DFT results

r2SCAN with HSE06 band edges predicts that barium at the silicon position (Ba_Si) in 3C-SiC (space group No. 216) (using elemental reference phases for the atomic chemical potentials) (remark: not converged with the cell's size; not checked against measurements) has a midgap formation energy of 9.23 eV and a lowest-formation-energy charge state at midgap of 1 e.
rev-vdW-DF2 with HSE06 band edges predicts that gallium at the zinc position (Ga_Zn) in zincblende ZnSe (using elemental reference phases for the atomic chemical potentials) (remark: not checked against measurements) has a midgap formation energy of 0.32 eV and a lowest-formation-energy charge state at midgap of 1 e.
hybrid DFT (HSE06) predicts that interstitial Li in alpha-quartz SiO2 (space group P3221) (with the pure elements as reservoirs) (remark: a lower state may be missing; not checked against measurements) has a midgap formation energy of -1.74 eV, a lowest-formation-energy charge state at midgap of 1 e, a defect formation energy ΔHD,q (q = +1, EF = EV) of -5.65 eV and a defect formation energy ΔHD,q (q = 0, EF = EV) of 1.79 eV.
rev-vdW-DF2 with HSE06 band edges gives the potassium interstitial (K_i) in WO3 (space group No. 14) (using elemental reference phases for the atomic chemical potentials) (remark: a lower state may be missing; not checked against measurements) a midgap formation energy of -3.12 eV and a lowest-formation-energy charge state at midgap of 1 e.